crystal, system, method, remark, shortest bond length between an N atom of the adsorbate and an Hf atom of the surface [angstrom], largest change in C-N bond length on adsorption [angstrom], largest change in C-H bond length on adsorption [angstrom]
"HNEtMe adsorbed on fluorinated monoclinic HfO2(-111), with 18.3 F per nm²", "coverage 0.76 per nm², intact", r²SCAN+rVV10, "the surface is metastable, as it has a lower form; a bond of the surface opens", 2.29, 0.038, -0.015